First-principles data

sapphire (Al2O3), Mg atom occupying an Al lattice site next to a Mg atom occupying an Al lattice site, most stable configuration of each charge state / HSEsol (remark: the spin is unsure; not checked against measurements) / transition level above valence band (+1/0): 0.14 eV / pressure coefficient of the transition level's height above the valence band (+1/0): -8 meV/GPa / pressure coefficient of the transition level's depth below the conduction band (+1/0): 58 meV/GPa
InAlP2 in P-4m2, No. 115, Fe at an interstitial site / r²SCAN with HSE06 band edges (remark: a lower state may be missing; less sure for a partly filled d or f shell; a charge may not be stable; an unsure finite-size correction) / transition level above valence band (+3/+2): 0.00 eV / transition level below conduction band (+3/+2): 2.27 eV
GaAl3P4 in P-43m, No. 215, H at an interstitial site, ordered alloy / r²SCAN with HSE06 band edges (remark: a lower state may be missing) / transition level above valence band (+1/-1): 1.38 eV / transition level below conduction band (+1/-1): 0.92 eV
alpha-quartz SiO2, C atom occupying an O lattice site next to Li at an interstitial site, total spin moment of 2 μB in the +1 charge state and 1 μB in the 0 charge state, with a metastable structure in the 0 charge state / DD-r²SCAN (remark: the pair isn't bound at some charges) / transition level above valence band (+1/0): 5.28 eV / transition level below conduction band (+1/0): 5.30 eV
an extra Pt atom in fluorosilicate glass (SiOF) with 7% F, mean over cells' lowest sites / PBEsol on r²SCAN geometries (remark: not checked against measurements; the glass is a bond-switching model) / transition level above valence band (+2/+1): 1.12 eV / transition level above valence band (+1/0): 1.60 eV / transition level above valence band (0/-1): 4.80 eV
C in Fd-3m, S on C's site next to interstitial H, net spin 1 μB at charge 0 and 0 μB at charge -1 / DD-r²SCAN / transition level above valence band (0/-1): 5.44 eV / transition level below conduction band (0/-1): 0.15 eV
luzonite Ga3AlAs4, Ru at an interstitial site, ordered alloy / r²SCAN with HSE06 band edges (remark: a lower state may be missing; less sure for a partly filled d or f shell) / transition level above valence band (+2/+1): 0.37 eV / transition level below conduction band (+2/+1): 1.30 eV / transition level above valence band (+1/0): 0.68 eV / transition level below conduction band (+1/0): 1.00 eV
ZrSiO4 in I41/amd, Na on Si's site / HSE06 hybrid DFT (remark: the host's gap may be too narrow) / transition level above valence band (+1/0): 1.65 eV / transition level below conduction band (+1/0): 4.81 eV
HfSiO4 in I41/amd, B on Si's site, net spin 1 μB at charge 0 and 0 μB at charge -1 / HSE06 hybrid DFT / transition level above valence band (0/-1): 1.17 eV / transition level below conduction band (0/-1): 6.08 eV
In adatom on free-standing monolayer GaSe / dielectric-dependent range-separated hybrid r²SCAN (remark: such values missed their lab check) / transition level above valence band (+1/0): 2.69 eV / transition level below conduction band (+1/0): 1.04 eV / transition level relative to the vacuum level (+1/0): -4.10 eV / transition level above valence band (0/-1): 2.72 eV / transition level below conduction band (0/-1): 1.01 eV / transition level relative to the vacuum level (0/-1): -4.07 eV
cubic In2O3, Mo atom occupying an In lattice site next to H at an interstitial site, 6-fold O-coordinated In site, mean distance 2.19 Å, total magnetic moment 1 μB for q = +3 and 2 μB for q = +2 / r2SCAN meta-GGA (remark: the pair isn't bound at some charges; this method missed its lab check) / transition level above valence band (+3/+2): 1.38 eV / transition level below conduction band (+3/+2): 0.29 eV
antiferrodistortive SrTiO3, Ir atom occupying a Ti lattice site, total magnetic moment 2 μB for q = +1 and 1 μB for q = 0 / HISS (remark: depends on the cell's size; may include a distortion of the host itself; this method missed its lab check) / transition level above valence band (+1/0): 1.97 eV / transition level below conduction band (+1/0): 2.09 eV
rutile SnO2, F atom occupying an O lattice site next to an In atom occupying a Sn lattice site, most stable configuration of each charge state / HSEsol (remark: not checked against measurements) / transition level above valence band (+1/0): 0.16 eV / pressure coefficient of the transition level's height above the valence band (+1/0): -6 meV/GPa / pressure coefficient of the transition level's depth below the conduction band (+1/0): 59 meV/GPa
monoclinic HfO2 in P21/c, No. 14, La atom occupying a Hf lattice site next to Cu at an interstitial site, total spin moment of 0 μB in the +2 charge state and 1 μB in the +1 charge state, with a metastable structure in the +1 charge state / HSE06 hybrid DFT / transition level above valence band (+2/+1): 0.97 eV / transition level below conduction band (+2/+1): 4.75 eV
sinoite (Si2N2O), Ge atom occupying a Si lattice site, total magnetic moment 0 μB for q = 0 and 1 μB for q = -1 / HSE06 hybrid DFT (remark: one charge is never the lowest (negative U)) / transition level above valence band (0/-1): 6.01 eV / transition level below conduction band (0/-1): 0.58 eV
Si2CN4 in Aea2, Er on C's site / HSE06 hybrid DFT (remark: a charge may not be stable; the host's gap may be too narrow; not checked against measurements; 4f levels left out) / transition level above valence band (+2/+1): 1.70 eV / transition level below conduction band (+2/+1): 4.08 eV / transition level above valence band (+1/0): 1.87 eV / transition level below conduction band (+1/0): 3.91 eV